compound  space group  system  method  remark  result
SrNb2Ir2  I4/mmm  -  HSE06 hybrid DFT  -  average DOS within approximately ±0.2 eV of the Fermi level 0.443 states/eV per atom; Hill shear modulus 59.22 GPa; VRH Young's modulus 156.4 GPa; elastic modulus C11 252.4 GPa; elastic modulus C12 123.2 GPa; elastic modulus C13 99.91 GPa
ZrMoSi  P-62m  -  OFR2  -  average DOS within approximately ±0.2 eV of the Fermi level 1.101 states/eV per atom
SrNiZnAl₂  #107  -  DFT (PBEsol)  -  cell length a 4.162 Å; unit-cell edge length c 10.86 Å; D_calc 4.690 g/cc; average nearest-neighbor distance 2.579 Å
CaMgCu  #129  -  r2SCAN meta-GGA  -  intrinsic resistivity at 300 K 8.9 μΩ·cm
orthorhombic cesium lead tribromide  #62  ε = +2.4% along [100], all other strain components zero  PET-OMAD-S+D3(BJ) (machine-learned potential)  -  energy difference ΔE with respect to the unstrained lattice 1.551 meV atom⁻¹; σ (uniaxial, tension positive) 0.576 GPa
Ga₄AlN₂As₃  #160  +1% biaxial strain parallel to (0001)  r2SCAN meta-GGA  -  V/N 18.2 Å3/atom
RbNaGa₂Si₂  #99  -  HSE06 hybrid DFT  -  computed bandgap 0.00 eV
Rb₂TiCl₄Br₂  #139  -  DFT (PBEsol)  -  formation energy -1.81 eV/atom
W₃VCN  #44  -  LDA (VWN)  -  average DOS within approximately ±0.2 eV of the Fermi level 0.411 states/eV per atom
In₃Al₂N₃As₂  #160  under 1.5 GPa  DFT-LDA  -  V/N 17.3 Å3/atom
CsNaPdH₂  #107  -  DFT-LDA  doubtful  mean electronic dielectric constant ε∞ 11.00; static refractive index n(0) averaged over directions 3.317
Be₂STe  #122  +1.2% biaxial strain parallel to (001)  GAM  -  V/N 19.1 Å3/atom
Cs₂MgPbSe₄  #121  -  r²SCAN+SOC  -  formation energy -1.05 eV/atom
Zr₂CO  #160  lattice fixed to that of Ti₂CO  r2SCAN meta-GGA  -  ρ0 × λ (∥ c) 33.63 10⁻¹⁶ Ω m²
Ga₃AlN₃P  #160  -  r2SCAN meta-GGA  -  electron effective mass 0.19 mₑ
SnGe₂Se₆  #12  lattice fixed to that of SnPt₂Se₆  rVV10  -  average nearest-neighbor distance 2.661 Å; mean distance d_avg of the 6 nearest atoms from the Ge site 2.660 Å
MgCu₂SnSe₃Te  #8  -  r2SCAN meta-GGA  -  minimum optical phonon frequency ω_min at the Γ point (imaginary modes negative) 54.49 cm^-1
Fr₂Ga₂As₂O  #12  -  DFT (PBEsol)  -  electron effective mass 0.24 mₑ
InB₂AlN₄  #82  -  MACE-MPA-0+D3(BJ) (machine-learned potential)  -  V/N 8.7 Å3/atom
AgBGeO4  I-4  -  HSE06 hybrid DFT  -  computed bandgap 3.57 eV
molybdenum monoboride (MoB)  #141  +1.6% biaxial strain parallel to (100), zero out-of-plane strain  OFR2  -  average DOS within approximately ±0.2 eV of the Fermi level 0.352 states/eV per atom; energy difference ΔE with respect to the unstrained lattice 11.72 meV atom⁻¹; mean in-plane stress (negative in compression) 11.31 GPa
L12 Fe₃Ge  -  under uniaxial strain of -2% in the [111] direction  BEEF-vdW  -  computed bandgap 0.00 eV
In₂SbBi  #115  -  DFT (PBEsol)  without LO-TO splitting  highest-frequency Γ mode without LO–TO splitting 165 cm^-1
gamma-silicon nitride  -  under uniaxial strain of +1.6% in the [001] direction  DFT (PBEsol)  -  energy difference ΔE with respect to the unstrained lattice 2.798 meV atom⁻¹; σ (uniaxial, tension positive) 6.817 GPa